1. In4Se3S, sheet: r²SCAN+D3(BJ) (remark: doubtful) E_vac − E_VBM 6.33 eV
2. CaAg2Se2 (space group P-3m1), (11-20) surface, 4.3 Å film: DFT (r2SCAN) E_vac − E_VBM 5.04 eV
3. RaPbTeO6(11-20) surface (space group P312), 8.3 Å thick layer: HSE12s E_vac − E_VBM 8.25 eV
4. Mg2HgZnS4 (space group I-42m), (100) surface, 8.5 Å film: HISS+SOC E_vac − E_VBM 6.66 eV
5. ZrO2, film, in (001) orientation,, ~8 Å thick, outermost O replaced by S: WC E_vac − E_VBM 6.59 eV
6. HfSeH2 (space group R-3m), two-dimensional crystal, number of layers: 2: TASK E_vac − E_VBM 5.88 eV
7. ScIn2N3(010) surface (space group Immm), 11.6 Å thick layer: SCAN+rVV10 E_vac − E_VBM 4.32 eV
8. SnAs, two-dimensional crystal: HISS E_vac − E_VBM 5.97 eV
9. YS2(010) surface (space group C2/m), 6.4 Å thick layer: DFT (r2SCAN) E_vac − E_VBM 4.80 eV
10. AgInTiS3(010) surface (space group Cmcm), 15.1 Å thick layer: hybrid DFT (HSE06) E_vac − E_VBM 4.45 eV
11. ScAg2InO4(10-10) surface (space group P-3m1), 14.0 Å thick layer: DFT (PBEsol) E_vac − E_VBM 5.46 eV
12. LaOAt, neutral astatine vacancy (V(At)) in a sheet, 24-atom simulation cell: DFT (r2SCAN) (remark: doubtful) E_vac − E_VBM 3.47 eV